DFT results

| crystal | space group | system | method | remark | result |
|---|---|---|---|---|---|
| gas-phase dissociative electron attachment e⁻ + ZrMe → Zr⁻ + CH3 | - | - | B2GP-PLYP-D3(BJ)//ωB97X-D3(BJ) | not checked against measurements; a ground state's spin is unsure; spin-contaminated; an atom's spin-orbit lowering may be too small | reaction threshold energy from thermochemistry at 0 K 2.30 eV |
| 4H-SiC | P63mc | Co on C's site, 4H polytype, quasi-cubic (k) C site, charge +1, Co relaxed off the site, like an interstitial beside a vacancy, no free-carrier scattering, 1e20 defects/cm³ | r²SCAN + T-matrix and Boltzmann transport | this method missed its lab check on dopants that give free carriers | mode-averaged phonon scattering rate at 2 THz due solely to defect-induced mass disorder 0.22 ns⁻¹; mode-averaged phonon scattering rate at 3 THz due solely to defect-induced mass disorder 1.3 ns⁻¹; mode-averaged phonon scattering rate at 4 THz due solely to defect-induced mass disorder 5.6 ns⁻¹; mode-averaged phonon scattering rate at 6 THz due solely to defect-induced mass disorder 77 ns⁻¹; mode-averaged phonon scattering rate at 8 THz due solely to defect-induced mass disorder 130 ns⁻¹; mode-averaged phonon scattering rate at 12 THz due solely to defect-induced mass disorder 53 ns⁻¹ |
| bare (111)-oriented rhodium surface | - | C atom (in CH3In; bonded to 3 H and In) of reacted InMe3 (split into CH3In (on Rh) and 2 × CH3 (on Rh)), surface coverage 1.01 nm⁻² | PBEsol ΔSCF on r²SCAN+rVV10 geometries | not checked against measurements; other products may be lower; a charge-transfer final state, so the main line may lie higher | C 1s binding energy shift with respect to C bound to 3 H and one In in gaseous trimethylindium after addition of the adsorbate-free substrate's work function -0.37 eV |
| In-Ga-Zn oxide (amorphous, 1:1:2 metal atomic ratio) | - | O atom (neighbours Zn at 1.94 Å (which has 3 O), Zn at 1.96 Å (4 O), Zn at 2.11 Å (4 O), Zn at 2.26 Å (4 O); 2.72 Å from the defect) at an O vacancy (charge 0; the missing O was bonded to 1 In, 1 Ga and 2 Zn; nearest metals Ga at 1.7 Å, Zn at 1.7 Å, In at 1.8 Å, Zn at 2.3 Å and In at 3.4 Å) | r²SCAN with half a core hole | such values missed their lab check; a learned potential made the glass | ΔE_onset (O K-edge XAS, relative to the same atom without the defect) -0.18 eV; E_centroid(with defect) − E_centroid(without defect) for the same atom's O K-edge absorption -0.34 eV |
| freestanding HfO2 membrane with (100) faces and 6 cation layers, derived from the monoclinic P21/c polymorph | - | 1 NH3(ads) per side per cell, cell area 27 Å² | one-shot HSE06 on r²SCAN+rVV10 orbitals and geometries | not checked against measurements | surface energy γ (mean of both faces, relative to the crystal and free NH3 at 0 K) 0.97 J m-2; E − E_ref (ref.: bulk monoclinic P21/c with isolated NH3 at 0 K) 274.4 meV per cation; mean NH3 uptake energy per molecule, relative to the adsorbate-free film (negative if downhill) -1.454 eV |
| adsorbed BCl3 on bare amorphous InGaZnO4 | - | coverage 0.86 per nm², reacted: split into BCl2 (on O and Zn) and Cl (on Ga), 1 B-Cl bond opened | HSE06-D3//r²SCAN+rVV10 | not checked against measurements; one small patch, and a learned potential made the glass; other products may be lower | energy change on reactive adsorption of the gas-phase molecule (negative if exothermic) -3.36 eV |
| zincblende SiGe | F-43m, #216 | V(Si)–V(Ge) center, alloy with ordered site occupancies, energetically preferred defect structure taken separately for each charge | r²SCAN | the spin is unsure; one charge would lose its carrier to a band; not checked against measurements | (2-/3-) triple acceptor level above the valence band 0.89 eV; pressure coefficient of the (-2/-3) charge transition level with respect to the valence band edge -35 meV/GPa; d(E_C − E_T)/dp, -2/-3 level 18 meV/GPa |
| gaseous SiH2(NHtBu)2 | - | name: bis(tert-butylamino)silane (BTBAS) | binary-encounter-Bethe (BEB) theory on Hartree-Fock orbitals with an ωB97M-V threshold | not checked against measurements | total ionization cross section at an incident electron energy of 70 eV 28.9 Å²; total ionization cross section at an incident electron energy of 100 eV 28.2 Å²; total ionization cross section at an incident electron energy of 200 eV 22.4 Å²; total ionization cross section at an incident electron energy of 500 eV 13.1 Å²; total ionization cross section at an incident electron energy of 1000 eV 7.92 Å² |
| Al(CH3)I* dissociation into AlI* and CH3* on Mo(110) | - | - | harmonic transition-state theory on r²SCAN+rVV10//rev-vdW-DF2 | the same calculation in rev-vdW-DF2 missed its lab check on barriers; an adsorbate has partly split; a pose with a barely broken bond is lower; no saddle, as the path falls straight to the products | log10(k_1/s⁻¹), forward step, T = 200 °C 0.2; log10(k_1/s⁻¹), forward step, T = 300 °C 2.2; log10(k_1/s⁻¹), forward step, T = 400 °C 3.6 |
| Au at the Σ9 (221)[1-10] symmetric tilt grain boundary in fcc Cu | - | one solute atom per 0.77 nm² | RPBE | only its sign in r2SCAN was checked against measurements | Rice-Wang change in work of separation per solute atom, solute left in its as-cleaved position (negative if embrittling) -0.28 eV |
| monoclinic ZrO2 | - | In(Zr), total spin moment of 1 μB in the 0 charge state and 0 μB in the -1 charge state | HSE | the same atoms are lower as another defect; the host also self-traps holes; from an extrapolated curve; such barriers missed their lab check, and real ones can be far lower | classical activation energy for hole capture at charge -1, from the CC diagram 0.07 eV; Marcus barrier height for hole trapping at the defect with charge -1 0.09 eV |
| reaction RuCl2(CO)3(g) + 1/2 N2H4(g) → Ru(s) + 3 CO(g) + 1/2 N2(g) + 2 HCl(g) | - | - | CCSD(T) with measured sublimation enthalpies | - | enthalpy of reaction at 298 K 0.43 eV |
| Si(111) with one Br on each top Si atom | - | etch step (*Si)2SiBr2 → the surface without it + SiBr2(g) (SiBr2 leaving; once the site has reacted with 1 HBr), 1.15 nm² slab cell | r²SCAN+rVV10 | includes the strain of a crowded layer; other bonds change too | zero-point correction to the activation barrier -0.06 eV; zero-point vibrational energy correction to the reaction energy, final state the separated products -0.10 eV |
| gas-phase dissociative electron attachment e⁻ + Ta(NtBu)(NEt2)2 → Ta(NEt2)2⁻ + NtBu | - | - | r²SCAN-D4//ωB97X-D3(BJ) | not checked against measurements; a ground state's spin is unsure | reaction threshold energy from thermochemistry at 0 K 5.83 eV |
| bare TiN(100) | - | Cl atom (bonded to Si, and to Ti of the surface; one of 4 alike) of intact adsorbed SiCl4, coverage 0.86 per nm² | PBEsol ΔSCF on r²SCAN+rVV10 geometries | its lab check passed, but had no case like this; at best metastable, as a reacted form is lower | Fermi-referenced Cl 2p3/2 XPS binding energy calibrated to a single measured peak 199.55 eV |
| amorphous In-Ga oxide (In:Ga = 2:1) | - | O atom (bonded to 3 In at 2.08 to 2.26 Å), defect-free, quenched sample 2 | r²SCAN | such values missed their lab check; a learned potential made the glass | C_Q(¹⁷O) 5.23 MHz; quadrupole asymmetry parameter η 0.42 |
| MgO | Fm-3m | interstitial H, charge +1, C3v symmetry, local vibrational mode: the 2nd highest of 2, a bend or wag of H across its bond to O, 2-fold degenerate | r²SCAN | - | harmonic vibrational frequency 1117 1/cm; harmonic frequency with the defect's H replaced by D 826 1/cm |
| Ru(Me-amd)2(CO)2 adsorbed on Ru/Si-terminated CsCl-type RuSi(110) | - | Me-amd: N,N'-dimethylacetamidinate | detailed balance with unit sticking on r²SCAN+rVV10//rev-vdW-DF2 | the same calculation in rev-vdW-DF2 missed its lab check on binding energies | base-10 logarithm of the desorption rate constant in s⁻¹ at 200 °C 7.5; base-10 logarithm of the desorption rate constant in s⁻¹ at 300 °C 9.7; base-10 logarithm of the desorption rate constant in s⁻¹ at 400 °C 11.2 |
| GaSb | - | W(Ga) | r²SCAN+rVV10 with HSE06 band edges | an unsure finite-size correction | zero-phonon line for hole capture in charge state 0 0.46 eV; E_rel (h⁺ capture at q = 0) 0.14 eV; mean energy of the phonons coupled to hole capture by a centre of charge 0 16 meV; lower bound on the HR factor for hole capture at charge 0 9.0; classical barrier ΔE_b for non-radiative hole capture in the 0 charge state 0.19 eV; emission FWHM at 300 K for hole capture in charge state 0 0.20 eV |
| SiH2I2 adsorbed on hydroxylated hexagonal La2O3(0001), with 10.0 OH per nm² | - | coverage 0.83 per nm², intact | RPBE-D3//r²SCAN+rVV10 | not checked against measurements; partly dissociated, with a bond stretched by over 18%; distant slab atoms move, so it may depend on the cell's size; one of several forms of this termination; the surface is metastable, as it has a lower form; at best metastable, as a reacted form is lower in r2SCAN+rVV10; a bond of the surface opens | adsorption energy, negative when adsorption is favourable -1.24 eV |
| atomic Cl adsorbed on α-cristobalite SiO2(101) with 4.9 Si-CH3 per nm² | - | coverage 0.61 per nm² | rev-vdW-DF2//r²SCAN+rVV10 | not checked against measurements; at best metastable, as a reacted form is lower in r2SCAN+rVV10 | adsorption energy, negative when adsorption is favourable -0.41 eV; adsorption energy referenced to half a gas-phase Cl2 molecule 1.01 eV |
| CNH on the mixed nickel/silicon-terminated NiSi (111) surface | - | - | rev-vdW-DF2 | this method missed its lab check | E_f [CH4(g)/NH3(g)/H2(g) reference] 1.71 eV |
| ScRu3C | Pm-3m | - | RPBE | not checked against measurements | ρλ at constant λ 12.6 ×10⁻¹⁶ Ω m² |
| one Li atom on free-standing monolayer InSe with one Se vacancy in the upper face | - | at the transition state for passing through | r²SCAN+rVV10 | - | Δz from the sheet mid-plane (positive upward) 1.47 Å; Li Bader charge 0.87 e; Li magnetic moment (Hirshfeld) 0.01 Bohr magnetons; total magnetic moment 1 Bohr magnetons; minimum Li–Se distance 2.50 Å; minimum Li–In distance 2.61 Å |